Formula & Symmetry & Case & Method & Remark & Result \\
\hline
cation-deficient wurtzite ZnO with 6.25% of cation sites vacant to compensate Al on 12.5% of cation sites & - & stress-free, one quasi-random Zn39Al6O48 cell & r2SCAN+rVV10 & - & mean internal parameter u 0.3825 \\
wurtzite AlN & P63mc & C dopant on a N site paired with a S dopant on a N site, charge +1, spin 1/2, about Cs symmetry, nucleus: Al with 2 N at 1.84 Å, 1 C at 1.94 Å and 1 S at 2.30 Å, 1.94 Å from the atom with the most spin & PBEsol on HSE06 geometries & the isotropic part lacks core polarization & isotropic ²⁷Al hyperfine coupling a 34.1 MHz; axial ²⁷Al hyperfine coupling b (A∥ = a + 2b) 7.97 MHz \\
amorphous SnO2 & - & reaction Sn-O + H2 → Sn-H + H-O of one molecule with one Sn-O bond, at one 1.93 Å bond picked for a low transition state and for a low product, with the attacked Sn bonded to 5 O, and the leaving O to 2 Sn at an angle of 128° to the bond & r2SCAN on r2SCAN+rVV10 geometries & barely checked against measurements; a learned potential made the glass; probably about 0.2 eV too low, to judge by coupled cluster on molecules; the search is unsure in glasses with a metal; reducing the cations instead may be far more favourable; the attacked bond doesn't fully break & transition-state energy (relative to the free gas and the empty glass) 0.71 eV; activation barrier (from the molecule's lowest state beside the bond) 0.22 eV \\
hydroxylated α-cristobalite SiO2(101) (single silanols, 4.9 OH/nm²) & - & reaction Al-O-H* + Sn(NMe2)4 → Al-O-Sn(NMe2)3* + HNMe2 (next cycle's ligand exchange; following O-H* + AlMe3 → O-AlMe2* + CH4 and then O-AlMe2* + H2O → O-AlMe(OH)* + CH4 and then O-AlMe(OH)* + H2O → O-Al(OH)2* + CH4; the grafted Al is bonded to one O and one OH of the surface), 1.63 nm² cell & r2SCAN+rVV10 & not checked against measurements; the starting surface has a lower form & reaction energy (from the separated reactants to the separated products) -1.25 eV; reaction energy (from the separated reactants to the separated products, at the best site found) -1.45 eV; reaction energy (from the separated reactants to the adsorbed products, before desorption) -2.12 eV; desorption energy of the gaseous product 0.87 eV \\
DB_In (back bonds to 2 As + 1 O) near the Al2O3/InAs interface on the In-terminated (001) face of InAs & - & 0.7 Å into the InAs from interface 2, the lower cation-terminated (001) face of InAs against Al2O3, total charge 0, reaction: In• + HF → In-F + H & HISS & one path at one site in one model; not checked against measurements & reaction energy from separated reactants to separated products 0.84 eV \\
Mo(CH2CHCH2)Cp(CO)2 adsorbed on Mo(321) precovered with 1.8 (Cp) per nm² & - & 1.67 nm² cell & rev-vdW-DF2 & this method missed its lab check on clean surfaces; an adsorbate's ring lies on the surface, and has nearly left its metal; it may split as it lands & adsorption energy (negative if bound) -5.15 eV \\
alpha-Ga2O3 & R-3c & interstitial Al, charge +3, no free-carrier scattering, 1e20 defects/cm³, averaged over directions & PBEsol (partly with r2SCAN force constants) + T-matrix and Boltzmann transport & the same calculation in r2SCAN missed its lab check on dopants that give free carriers; the defect's scattering is probably a little low & lattice thermal conductivity at 200 K 16.8 W/(m K); lattice thermal conductivity at 400 K 8.75 W/(m K); lattice thermal conductivity at 600 K 6.13 W/(m K) \\
wurtzite GaN & P63mc & Ca on Ga's site next to Cd on Ga's site, net spin 1 μB at charge -1 and 0 μB at charge -2, in a metastable form at charge -2 & DD-r2SCAN & the pair isn't bound at some charges; such values missed their lab check & emission width at 0 K (electron capture at charge -1) 0.39 eV; emission width at 0 K (hole capture at charge -2) 0.35 eV \\
HfO2 & Pca21 & F on O's site next to Mg on Hf's site, charge 0, spin 1/2, on the O site with 3 Hf at a mean 2.10 Å, about C1 symmetry, nucleus: Hf with 7 O at 2.02 to 2.24 Å, 2.24 Å from the atom with the most spin & r2SCAN on HSE06 geometries & this charge is never the stable one; the electron may be partly the host's own & net spin on the atom (in its Voronoi cell) -0.010 electrons \\
ordered Hf0.5Zr0.5O2 & Pc & F dopant on an O site paired with a Sc dopant on a Hf site, polar orthorhombic phase, Hf and Zr in alternate (001) planes, charge -1, spin 1/2, on the O site with 2 Hf and 1 Zr at a mean 2.11 Å, about C1 symmetry, nucleus: Sc with 6 O at 2.11 to 2.34 Å and 1 F at 2.13 Å, part of the defect, 3.97 Å from the atom with the most spin & r2SCAN on HSE06 geometries & not checked against measurements & quadrupole coupling eQVzz/h of ⁴⁵Sc 12.7 MHz \\
amorphous 2:3:1 indium-gallium-zinc oxide & - & In atom (bonded to 6 O; 3.12 Å from the defect) at an O vacancy with one H 6.0 Å away (charge -1; as H on metal; the missing O was bonded to 1 In and 2 Ga; the metals nearest to the vacant site are In at 2.0 Å, Zn at 2.3 Å, Ga at 2.5 Å, Ga at 3.0 Å and In at 3.1 Å) & HSE06 on r2SCAN geometries & such values missed their lab check, which had only other elements; a learned potential made the glass; it may ionize in a larger cell; metals trap two of the electrons, and in HSE06 such forms are almost never as stable as charge +1 & quadrupole coupling C_Q of ¹¹⁵In 238 MHz \\
amorphous 1:1:2 indium-gallium-zinc oxide & - & Zn atom (bonded to 4 O; 3.33 Å from the defect) at an O vacancy (charge +2; the missing O was bonded to 1 In, 1 Ga and 1 Zn; nearest metals In at 2.2 Å, Ga at 2.3 Å, Zn at 2.4 Å, Zn at 3.2 Å and Zn at 3.3 Å) & HSE06 on r2SCAN geometries & such values missed their lab check; a learned potential made the glass & quadrupole coupling C_Q of ⁶⁷Zn -13.3 MHz \\
first transition state in the aqueous cleavage of the Ge-Ge bond of GeH2(GeH3)-GeH3 (a cluster model of germanium) by OH⁻ & - & no further explicit waters, etchant at 1 mol/L, associative path; at this point: Ge-O forms & ωB97M-V/SMD//B3LYP-D4 & - & Ge-Ge Wiberg bond order (bond to the leaving group) 0.96; intrinsic atomic orbital charge on the central Ge 0.36 e; intrinsic atomic orbital charge on the leaving Ge 0.25 e; Ge-O Wiberg bond order (forming bond) 0.28 \\
hydroxylated α-Al2O3(0001), with 15.3 bridging OH per nm² & - & reaction O-H* + InEt3 → O-InEt2* + C2H6 (first ligand exchange), 1.37 nm² cell & transition-state theory on rev-vdW-DF2//r2SCAN+rVV10 & r2SCAN+rVV10 missed its lab check on barriers & log10 of the rate constant of crossing the barrier in s⁻¹ (from the adsorbed state, 100 °C) 0.8; log10 of the rate constant of crossing the barrier in s⁻¹ (from the adsorbed state, 200 °C) 3.3; log10 of the rate constant of crossing the barrier in s⁻¹ (from the adsorbed state, 300 °C) 5.0; log10 of the rate constant of crossing the barrier in s⁻¹ (from the adsorbed state, 400 °C) 6.1 \\
gaseous La(SiMe3)Cl2 & - & name: dichloro(trimethylsilyl)lanthanum & ωB97M-V//ωB97X-D3(BJ) & - & La 5d share of the extra electron's orbital in the rearranged anion 51 %; La 6s share of the extra electron's orbital in the rearranged anion 36 %; share of the extra electron's orbital in the rearranged anion that lies outside the free atoms' occupied shells 12 %; root-mean-square radius of the extra electron's orbital in the rearranged anion 2.3 Å \\
hafnon (HfSiO4) & - & P dopant on a Si site paired with an Y dopant on a Hf site, charge -1, spin 1/2, about C1 symmetry, nucleus: O with 1 P at 1.68 Å and 2 Hf at 2.11 to 2.18 Å, 1.68 Å from the atom with the most spin & r2SCAN on HSE06 geometries & this charge is never the stable one; in a test radical the isotropic part was over 25% off the all-electron value & isotropic ¹⁷O hyperfine coupling a -143 MHz; axial ¹⁷O hyperfine coupling b (A∥ = a + 2b) -25.9 MHz \\